Calculated properties

| Crystal | Space group | Functional | Remark | Enthalpy of mixing ΔH_mix from the Pm-3m end members CsCl and CsI [meV/atom] |
|---|---|---|---|---|
| Cs4I3Cl | Im-3m | LAK | doubtful: it includes the strain energy of another functional's geometry | 37.25 |